Calculated properties

tetragonal CaSiF6 (space group P42/mcm, #132) by r2SCAN+U, scaled to measurement => Mn²⁺ emission energy (r2SCAN+U) 2.50 eV
spinel CdAl2O4 (space group Fd-3m, #227) by r2SCAN+U, scaled to measurement => Mn²⁺ emission energy (r2SCAN+U) 2.46 eV
ilmenite-type ZnGeO3 (space group R-3) by r2SCAN+U, scaled to measurement => Mn²⁺ emission energy (r2SCAN+U) 1.91 eV
tetragonal LiCaCuZrF8 (space group I-4, #82) by r2SCAN+U, scaled to measurement => Mn²⁺ emission energy (r2SCAN+U) 2.54 eV
orthorhombic CsMgPO4 (space group Pnma, #62) by r2SCAN+U, scaled to measurement => Mn²⁺ emission energy (r2SCAN+U) 2.02 eV
monoclinic LiMg2Zn3Be3ScSe10 (space group Pm, #6), ion: Mn2+ by r2SCAN+U, scaled to measurement => Mn²⁺ emission energy (r2SCAN+U) 1.76 eV
orthorhombic KMgHfF7 (space group Cmcm, #63) by r2SCAN+U, scaled to measurement => Mn²⁺ emission energy (r2SCAN+U) 2.16 eV
Sr3MgSi2O8 (space group C2/c) by r2SCAN+U, scaled to measurement => Mn²⁺ emission energy (r2SCAN+U) 1.82 eV
SrCaO2 (space group P4/mmm) by r2SCAN+U, scaled to measurement => Mn²⁺ emission energy (r2SCAN+U) 2.11 eV
ZnTiN2 (space group Pna21) by r2SCAN+U, scaled to measurement => Mn²⁺ emission energy (r2SCAN+U) 2.22 eV
tetragonal Ca2LaMg2Si2O8(AsO4) (space group I41/acd, #142) by r2SCAN+U, scaled to measurement => Mn²⁺ emission energy (r2SCAN+U) 1.66 eV
SrCa2F6 (space group I4/mmm) by r2SCAN+U, scaled to measurement => Mn²⁺ emission energy (r2SCAN+U) 2.37 eV